Calculated properties

[GGA-PBE] InGaScAlO6 (Cm), +2.4% biaxial strain in the (001) plane: mean electron mass = 0.34 electron masses
[GGA-PBE] GeO8Si2Sn (Pmmm): mean electron mass = 0.28 electron masses
[GGA-PBE] Cd5PbS6 (Cm), with the lattice vectors of Cd5HgS6: mean electron mass = 0.30 electron masses
[PBE+D4] NaLiC2 (Imm2), +2% biaxial strain in the (010) plane: mean electron mass = 1.13 electron masses